At the PBE0-D3(BJ)//ωB97X-D3(BJ) level, the gas-phase DEA channel BH(NH₂) + e⁻ → BH + NH₂⁻ (remark: not checked against measurements) shows a thermodynamic threshold (T = 0 K) of 4.80 eV.